Q: What does DFT-r2SCAN give for La2FeO4 (I4/mmm)?
A: The enthalpy of formation is -3.04 eV per atom.

Task: estimate the RPBE result for Cu6Au3Ge (001) (P21/m).
Answer: RPBE-calculated adsorption energy E_ads for OH 0.33 eV, E_ads(Cl) from RPBE -0.56 eV and E_ads(Cl) − E_ads(OH) (RPBE) -0.88 eV

Task: estimate the DFT-r2SCAN result for the (11-21) surface of Mn3N (P6322) (remark: on (11−21), with the saddle 0.22 eV below the gas).
Answer: Ea(N2(g) dissociative adsorption, r2SCAN) 0.00 eV

Q: What does r²SCANh give for stannite Cu2HgGeS4 (I-42m)?
A: The computed smallest direct gap is 0.97 eV, the density ρ is 5.53 g cm⁻³ and the decomposition energy (negative if stable) is -14 meV atom⁻¹.
Experimentally, it has a density of 5.5339 g/cm³ (low-temperature tetragonal, calculated from X-ray cell). Experimentally, Cu2HgGeS4 (high-temperature orthorhombic, Pmn21) has a band gap of 1.6 eV.

Task: estimate the DFT-HSE06 result for beryllium telluride (P42/mnm).
Answer: computed band-gap energy 2.63 eV
Experimentally, BeTe (F-43m) has a band gap of 2.8 eV.

Task: estimate the r²SCAN+rVV10 result for Rb3Hf2I7 (C2/c).
Answer: bulk modulus B 16 GPa

Task: estimate the r²SCAN+rVV10 result for In8Te12S3 (C2/c).
Answer: enthalpy of formation -0.46 eV per atom

Task: estimate the DFT-HSE06 result for Li2ZnGeSe2S2 (Pc).
Answer: computed band-gap energy 3.31 eV

Q: What does DFT-r2SCAN give for NaAg3O4 (P21/c)?
A: The average volume per atom is 13.2 Å³ per atom.

Q: What does DFT-r2SCAN give for SrRhGa4 (102) (Pmma)?
A: The surface energy per unit area is 1.02 J/m².

Q: What does DFT-r2SCAN give for AlNbO3 (11-23) (P-62m) (remark: may be polar)?
A: The surface energy per unit area is 2.13 J/m².

Q: What does HSE06, as a correction to r²SCAN+rVV10 give for TlYSe2 (0001) (R-3m)?
A: The HSE06 depth of the valence band maximum below the vacuum level is 3.75 eV and the HSE06 electron affinity of the most stable surface is 2.14 eV.